First-principles data

Compound, Symmetry, System, Theory, Remark, Result
V2S3, P-1, -, r2SCAN, -, "near-Fermi-level density of states (DOS, window half-width ≈ 0.4 eV) 0.439 states/eV per atom; spin polarisation near the Fermi level 93.52 %; highest spin moment of any atom 1.961 Bohr magnetons"
Pt2Ag, I41/amd, -, optB86b-vdW, doubtful, "near-Fermi-level density of states (DOS, window half-width ≈ 0.4 eV) 0.388 states/eV per atom"
Ca1 Ir1 Ni1, C2/m, "neutral Ir_Ni center, 36-atom host supercell", PBEsol, -, "near-Fermi-level density of states (DOS, window half-width ≈ 0.4 eV) 0.725 states/eV per atom"
Al2 N1 Y6, Fm-3m, "neutral Va_N center, 36-atom host supercell", r2SCAN+D3(BJ), -, "near-Fermi-level density of states (DOS, window half-width ≈ 0.4 eV) 0.824 states/eV per atom"